Simulation summary

At the transition-state theory on optB88-vdW//r²SCAN+rVV10 (no better than guessing on published processes) level, the initial uptake of pentakis(dimethylamido)tantalum after the inhibitor (dimethylamino)trimethylsilane (100 Pa; a layer with a one-molecule gap in each cell wherever it stays) on bare Cu(111) as against amorphous SiO2 with 4.1 × 10¹⁴ OH/cm² (10 Pa precursor partial pressure) (remark: r2SCAN+rVV10 missed its lab check on sticking probabilities; first steps on ideal surfaces, not a film's selectivity; one patch of a glass that a learned potential made; the slab has a lower form; this approach missed its lab check on selectivity; uptake on Cu(111) may be too high; uptake on SiO2 may be too high) shows a log10 of the uptake rate on Cu(111) over that on SiO2 (150 °C) of 5.4 and a log10 of the uptake rate on Cu(111) over that on SiO2 (250 °C) of 5.9.